First-principles data

| Formula | Case | Theory | Remark | Result |
|---|---|---|---|---|
| the gas-phase reaction Si(CH3)2(N(CH3)2)2 + Si(NH2)(OSiH3)3 → Si(CH3)2(NH2)(N(CH3)2) + Si(OSiH3)3(N(CH3)2) | second reactant: a molecular model of an amino group on oxide; surface modeled: silicon oxynitride | transition-state theory with Eckart tunneling on PBE0-D3(BJ)//ωB97X-D3(BJ) | not checked against measurements; part of the path wasn't followed, so the barrier may be higher | log10 of the high-pressure-limit rate constant (cm³ molecule⁻¹ s⁻¹) at 100 °C -33.6; log10 of the high-pressure-limit rate constant (cm³ molecule⁻¹ s⁻¹) at 200 °C -30.7; log10 of the high-pressure-limit rate constant (cm³ molecule⁻¹ s⁻¹) at 300 °C -28.7; log10 of the high-pressure-limit rate constant (cm³ molecule⁻¹ s⁻¹) at 400 °C -27.3 |
| the gas-phase oxidative addition IrCl(CO)3 + CH4 → IrH(CH3)Cl(CO)3 | - | transition-state theory with Eckart tunneling on PBE0-D3(BJ)//ωB97X-D3(BJ) | the same calculation in ωB97M-V missed its lab check on rates; may be far slower at low pressure | log10 of the high-pressure-limit rate constant (cm³ molecule⁻¹ s⁻¹) at 100 °C -32.3; log10 of the high-pressure-limit rate constant (cm³ molecule⁻¹ s⁻¹) at 200 °C -28.1; log10 of the high-pressure-limit rate constant (cm³ molecule⁻¹ s⁻¹) at 300 °C -25.4; log10 of the high-pressure-limit rate constant (cm³ molecule⁻¹ s⁻¹) at 400 °C -23.4 |
| gas-phase oxidative addition of CH3OH to Ir(CH2CHCH2)(CO)2 to form IrH(CH2CHCH2)(CH3O)(CO)2 | - | transition-state theory with Eckart tunneling on ωB97M-V//ωB97X-D3(BJ) | this method missed its lab check on rates; may be far slower at low pressure | log10 of the high-pressure-limit rate constant (cm³ molecule⁻¹ s⁻¹) at 100 °C -33.4; log10 of the high-pressure-limit rate constant (cm³ molecule⁻¹ s⁻¹) at 200 °C -29.6; log10 of the high-pressure-limit rate constant (cm³ molecule⁻¹ s⁻¹) at 300 °C -27.0; log10 of the high-pressure-limit rate constant (cm³ molecule⁻¹ s⁻¹) at 400 °C -25.1 |
| protolytic elimination of HCl from NbCl5 + HBr to form NbBrCl4 in the gas phase | - | transition-state theory with Eckart tunneling on ωB97M-V//ωB97X-D3(BJ) | this method missed its lab check on rates | log10 of the high-pressure-limit rate constant (cm³ molecule⁻¹ s⁻¹) at 100 °C -16.7; log10 of the high-pressure-limit rate constant (cm³ molecule⁻¹ s⁻¹) at 200 °C -15.9; log10 of the high-pressure-limit rate constant (cm³ molecule⁻¹ s⁻¹) at 300 °C -15.4; log10 of the high-pressure-limit rate constant (cm³ molecule⁻¹ s⁻¹) at 400 °C -14.9 |
| exchange reaction SiHCl3(g) + SiH4(g) → SiH2Cl2(g) + SiH3Cl(g) | - | transition-state theory with Eckart tunneling on ωB97M-V//ωB97X-D3(BJ) | not checked against measurements | log10 of the high-pressure-limit rate constant (cm³ molecule⁻¹ s⁻¹) at 100 °C -39.7; log10 of the high-pressure-limit rate constant (cm³ molecule⁻¹ s⁻¹) at 200 °C -34.0; log10 of the high-pressure-limit rate constant (cm³ molecule⁻¹ s⁻¹) at 300 °C -30.2; log10 of the high-pressure-limit rate constant (cm³ molecule⁻¹ s⁻¹) at 400 °C -27.6 |
| the gas-phase ligand exchange Al(CH3CH(CH3)O)(CH3)2 + GeH4 → AlH(CH3)2 + GeH3OCH(CH3)2 | - | transition-state theory with Eckart tunneling on PW6B95-D3(BJ)//ωB97X-D3(BJ) | not checked against measurements; in ωB97M-V at 300 °C it's limited by the products' separation, so only an upper bound | log10 of the high-pressure-limit rate constant (cm³ molecule⁻¹ s⁻¹) at 100 °C -25.4; log10 of the high-pressure-limit rate constant (cm³ molecule⁻¹ s⁻¹) at 200 °C -21.7; log10 of the high-pressure-limit rate constant (cm³ molecule⁻¹ s⁻¹) at 300 °C -19.3; log10 of the high-pressure-limit rate constant (cm³ molecule⁻¹ s⁻¹) at 400 °C -18.0 |
| protolytic elimination of HCl from SnClF3 + HF to form SnF4 in the gas phase | - | transition-state theory with Eckart tunneling on PBE0-D3(BJ)//ωB97X-D3(BJ) | the same calculation in ωB97M-V missed its lab check on rates | log10 of the high-pressure-limit rate constant (cm³ molecule⁻¹ s⁻¹) at 100 °C -19.7; log10 of the high-pressure-limit rate constant (cm³ molecule⁻¹ s⁻¹) at 200 °C -18.4; log10 of the high-pressure-limit rate constant (cm³ molecule⁻¹ s⁻¹) at 300 °C -17.4; log10 of the high-pressure-limit rate constant (cm³ molecule⁻¹ s⁻¹) at 400 °C -16.7 |
| the gas-phase ligand exchange Rh(EtCp)(chd) + Al(CH3)3 → Rh(CH3)(chd) + Al(EtCp)(CH3)2 | chd: 1,3-cyclohexadiene | transition-state theory with Eckart tunneling on ωB97M-V//ωB97X-D3(BJ) | not checked against measurements; in ωB97M-V at 300 °C it's limited by the products' separation, so only an upper bound | log10 of the high-pressure-limit rate constant (cm³ molecule⁻¹ s⁻¹) at 100 °C -34.2; log10 of the high-pressure-limit rate constant (cm³ molecule⁻¹ s⁻¹) at 200 °C -28.6; log10 of the high-pressure-limit rate constant (cm³ molecule⁻¹ s⁻¹) at 300 °C -24.9; log10 of the high-pressure-limit rate constant (cm³ molecule⁻¹ s⁻¹) at 400 °C -22.3 |
| protolytic elimination of HBr from SiBr4 + CH3CH2OH to form SiBr3OCH2CH3 in the gas phase | - | transition-state theory with Eckart tunneling on r2SCAN-D4//ωB97X-D3(BJ) | the same calculation in ωB97M-V missed its lab check on rates; part of the path wasn't followed, so the barrier may be higher | log10 of the high-pressure-limit rate constant (cm³ molecule⁻¹ s⁻¹) at 100 °C -21.6; log10 of the high-pressure-limit rate constant (cm³ molecule⁻¹ s⁻¹) at 200 °C -20.2; log10 of the high-pressure-limit rate constant (cm³ molecule⁻¹ s⁻¹) at 300 °C -19.3; log10 of the high-pressure-limit rate constant (cm³ molecule⁻¹ s⁻¹) at 400 °C -18.6 |
| gas-phase reaction InCp + HCl = InCl + CpH | - | transition-state theory with Eckart tunneling on CCSD(T)//ωB97X-D3(BJ) | the same calculation in ωB97M-V missed its lab check on rates; its basis overbinds saddles with such heavy atoms, so the barrier is probably too low | log10 of the high-pressure-limit rate constant (cm³ molecule⁻¹ s⁻¹) at 100 °C -19.6; log10 of the high-pressure-limit rate constant (cm³ molecule⁻¹ s⁻¹) at 200 °C -18.2; log10 of the high-pressure-limit rate constant (cm³ molecule⁻¹ s⁻¹) at 300 °C -17.2; log10 of the high-pressure-limit rate constant (cm³ molecule⁻¹ s⁻¹) at 400 °C -16.5 |
| addition reaction CrO2Cl2 + NH3 → Cr(NH2O)(OH)Cl2 in the gas phase | - | transition-state theory with Eckart tunneling on r2SCAN-D4//ωB97X-D3(BJ) | not checked against measurements; spin-contaminated; part of the path wasn't followed, so the barrier may be higher; one step's saddle wasn't found in DFT; needs a change of spin, so may be far slower; may be far slower at low pressure | decadic logarithm of the infinite-pressure rate coefficient in cm³ s⁻¹ molecule⁻¹ for the singlet route at 100 °C -26.8; decadic logarithm of the infinite-pressure rate coefficient in cm³ s⁻¹ molecule⁻¹ for the singlet route at 200 °C -23.9; decadic logarithm of the infinite-pressure rate coefficient in cm³ s⁻¹ molecule⁻¹ for the singlet route at 300 °C -22.0; decadic logarithm of the infinite-pressure rate coefficient in cm³ s⁻¹ molecule⁻¹ for the singlet route at 400 °C -20.5 |
| the gas-phase ligand exchange GeCl4 + Ga(CH3)3 → GeCl3CH3 + Ga(CH3)2Cl | - | transition-state theory with Eckart tunneling on ωB97M-V//ωB97X-D3(BJ) | not checked against measurements | log10 of the high-pressure-limit rate constant (cm³ molecule⁻¹ s⁻¹) at 100 °C -26.2; log10 of the high-pressure-limit rate constant (cm³ molecule⁻¹ s⁻¹) at 200 °C -23.8; log10 of the high-pressure-limit rate constant (cm³ molecule⁻¹ s⁻¹) at 300 °C -22.3; log10 of the high-pressure-limit rate constant (cm³ molecule⁻¹ s⁻¹) at 400 °C -21.1 |
| exchange reaction MoH(O)2Cl(g) + AlH3(g) → MoH2(O)2(g) + AlH2Cl(g) | - | transition-state theory with Eckart tunneling on PW6B95-D3(BJ)//ωB97X-D3(BJ) | not checked against measurements; in ωB97M-V at 300 °C it's limited by collisions, so only an upper bound; one step's saddle wasn't found in DFT; overstated, as the saddle lies below the reactants; the pair may be trapped as a complex | log10 of the high-pressure-limit rate constant (cm³ molecule⁻¹ s⁻¹) at 100 °C -9.4; log10 of the high-pressure-limit rate constant (cm³ molecule⁻¹ s⁻¹) at 200 °C -9.3; log10 of the high-pressure-limit rate constant (cm³ molecule⁻¹ s⁻¹) at 300 °C -9.3; log10 of the high-pressure-limit rate constant (cm³ molecule⁻¹ s⁻¹) at 400 °C -9.3 |
| gas-phase protolysis Ir(cod)Cp + HI → Ir(cod)I + CpH | cod: 1,5-cyclooctadiene | transition-state theory with Eckart tunneling on r2SCAN-D4//ωB97X-D3(BJ) | the same calculation in ωB97M-V missed its lab check on rates | log10 of the high-pressure-limit rate constant (cm³ molecule⁻¹ s⁻¹) at 100 °C -22.5; log10 of the high-pressure-limit rate constant (cm³ molecule⁻¹ s⁻¹) at 200 °C -20.7; log10 of the high-pressure-limit rate constant (cm³ molecule⁻¹ s⁻¹) at 300 °C -19.6; log10 of the high-pressure-limit rate constant (cm³ molecule⁻¹ s⁻¹) at 400 °C -18.7 |
| the gas-phase protolysis SiBrI3 + HI → SiI4 + HBr | - | transition-state theory with Eckart tunneling on PW6B95-D3(BJ)//ωB97X-D3(BJ) | the same calculation in ωB97M-V missed its lab check on rates | log10 of the high-pressure-limit rate constant (cm³ molecule⁻¹ s⁻¹) at 100 °C -36.0; log10 of the high-pressure-limit rate constant (cm³ molecule⁻¹ s⁻¹) at 200 °C -31.2; log10 of the high-pressure-limit rate constant (cm³ molecule⁻¹ s⁻¹) at 300 °C -28.0; log10 of the high-pressure-limit rate constant (cm³ molecule⁻¹ s⁻¹) at 400 °C -25.8 |
| gas-phase silyl group transfer between HfI4 and SiHCl3 producing Hf(SiCl3)I3 and HI | - | transition-state theory with Eckart tunneling on ωB97M-V//ωB97X-D3(BJ) | not checked against measurements | log10 of the high-pressure-limit rate constant (cm³ molecule⁻¹ s⁻¹) at 100 °C -40.4; log10 of the high-pressure-limit rate constant (cm³ molecule⁻¹ s⁻¹) at 200 °C -35.0; log10 of the high-pressure-limit rate constant (cm³ molecule⁻¹ s⁻¹) at 300 °C -31.4; log10 of the high-pressure-limit rate constant (cm³ molecule⁻¹ s⁻¹) at 400 °C -28.8 |
| gas-phase abstraction by CH3 from the nickel aminoalkoxide Ni(dmap)2, yielding Ni(CH3N(CH2)CH2CH(CH3)O)(dmap) and CH4 | dmap: 1-dimethylamino-2-propoxide | transition-state theory with Eckart tunneling on ωB97M-V//ωB97X-D3(BJ) | not checked against measurements; spin-contaminated | log10 of the high-pressure-limit rate constant (cm³ molecule⁻¹ s⁻¹) at 100 °C -18.9; log10 of the high-pressure-limit rate constant (cm³ molecule⁻¹ s⁻¹) at 200 °C -17.9; log10 of the high-pressure-limit rate constant (cm³ molecule⁻¹ s⁻¹) at 300 °C -17.1; log10 of the high-pressure-limit rate constant (cm³ molecule⁻¹ s⁻¹) at 400 °C -16.5 |
| exchange reaction MoO2Cl2(g) + Ga(CH3)3(g) → MoO2(CH3)Cl(g) + Ga(CH3)2Cl(g) | - | transition-state theory with Eckart tunneling on r2SCAN-D4//ωB97X-D3(BJ) | not checked against measurements; overstated, as the saddle lies below the reactants | log10 of the high-pressure-limit rate constant (cm³ molecule⁻¹ s⁻¹) at 100 °C -14.5; log10 of the high-pressure-limit rate constant (cm³ molecule⁻¹ s⁻¹) at 200 °C -14.6; log10 of the high-pressure-limit rate constant (cm³ molecule⁻¹ s⁻¹) at 300 °C -14.7; log10 of the high-pressure-limit rate constant (cm³ molecule⁻¹ s⁻¹) at 400 °C -14.7 |
| the gas-phase insertion Ti(CH3)Cl3 + SiF2 → Ti(SiClF2)(CH3)Cl2 | - | transition-state theory with Eckart tunneling on PBE0-D3(BJ)//ωB97X-D3(BJ) | the same calculation in ωB97M-V missed its lab check on rates; overstated, as the saddle lies below the reactants; may be far slower at low pressure | log10 of the high-pressure-limit rate constant (cm³ molecule⁻¹ s⁻¹) at 100 °C -13.1; log10 of the high-pressure-limit rate constant (cm³ molecule⁻¹ s⁻¹) at 200 °C -13.4; log10 of the high-pressure-limit rate constant (cm³ molecule⁻¹ s⁻¹) at 300 °C -13.6; log10 of the high-pressure-limit rate constant (cm³ molecule⁻¹ s⁻¹) at 400 °C -13.7 |
| gas-phase oxidative addition of H2O to Pt(CH3)2(CO)2 to form PtH(CH3)2(OH)(CO)2 | - | transition-state theory with Eckart tunneling on CCSD(T)//ωB97X-D3(BJ) | the same calculation in ωB97M-V missed its lab check on rates; may be far slower at low pressure; its basis overbinds saddles with such heavy atoms, so the barrier is probably too low | log10 of the high-pressure-limit rate constant (cm³ molecule⁻¹ s⁻¹) at 100 °C -52.5; log10 of the high-pressure-limit rate constant (cm³ molecule⁻¹ s⁻¹) at 200 °C -44.4; log10 of the high-pressure-limit rate constant (cm³ molecule⁻¹ s⁻¹) at 300 °C -39.0; log10 of the high-pressure-limit rate constant (cm³ molecule⁻¹ s⁻¹) at 400 °C -35.1 |
| protolytic elimination of HF from TiF4 + HBr to form TiBrF3 in the gas phase | - | transition-state theory with Eckart tunneling on CCSD(T)//ωB97X-D3(BJ) | the same calculation in ωB97M-V missed its lab check on rates; its basis overbinds saddles with such heavy atoms, so the barrier is probably too low | log10 of the high-pressure-limit rate constant (cm³ molecule⁻¹ s⁻¹) at 100 °C -19.9; log10 of the high-pressure-limit rate constant (cm³ molecule⁻¹ s⁻¹) at 200 °C -18.4; log10 of the high-pressure-limit rate constant (cm³ molecule⁻¹ s⁻¹) at 300 °C -17.3; log10 of the high-pressure-limit rate constant (cm³ molecule⁻¹ s⁻¹) at 400 °C -16.6 |
| the gas-phase protolysis MgCp2 + N2H4 → Mg(NH2NH)Cp + CpH | - | transition-state theory with Eckart tunneling on r2SCAN-D4//ωB97X-D3(BJ) | the same calculation in ωB97M-V missed its lab check on rates | log10 of the high-pressure-limit rate constant (cm³ molecule⁻¹ s⁻¹) at 100 °C -21.2; log10 of the high-pressure-limit rate constant (cm³ molecule⁻¹ s⁻¹) at 200 °C -19.6; log10 of the high-pressure-limit rate constant (cm³ molecule⁻¹ s⁻¹) at 300 °C -18.5; log10 of the high-pressure-limit rate constant (cm³ molecule⁻¹ s⁻¹) at 400 °C -17.7 |
| gas-phase ligand exchange Nb((CH3)3CN)(N(CH3)2)3 + BCl3 → Nb((CH3)3CN)(N(CH3)2)2Cl + BCl2N(CH3)2 | - | transition-state theory with Eckart tunneling on PBE0-D3(BJ)//ωB97X-D3(BJ) | not checked against measurements; in ωB97M-V at 300 °C it's limited by collisions, so only an upper bound; overstated, as the saddle lies below the reactants | log10 of the high-pressure-limit rate constant (cm³ molecule⁻¹ s⁻¹) at 100 °C -9.6; log10 of the high-pressure-limit rate constant (cm³ molecule⁻¹ s⁻¹) at 200 °C -9.6; log10 of the high-pressure-limit rate constant (cm³ molecule⁻¹ s⁻¹) at 300 °C -9.5; log10 of the high-pressure-limit rate constant (cm³ molecule⁻¹ s⁻¹) at 400 °C -9.5 |
| gas-phase ligand exchange MoCp(CO)2(NO) + Al(CH3)3 → Mo(CH3)(CO)2(NO) + Al(CH3)2Cp | - | transition-state theory with Eckart tunneling on r2SCAN-D4//ωB97X-D3(BJ) (ωB97X-V for some structures) | not checked against measurements | log10 of the high-pressure-limit rate constant (cm³ molecule⁻¹ s⁻¹) at 100 °C -41.0; log10 of the high-pressure-limit rate constant (cm³ molecule⁻¹ s⁻¹) at 200 °C -35.6; log10 of the high-pressure-limit rate constant (cm³ molecule⁻¹ s⁻¹) at 300 °C -32.0; log10 of the high-pressure-limit rate constant (cm³ molecule⁻¹ s⁻¹) at 400 °C -29.5 |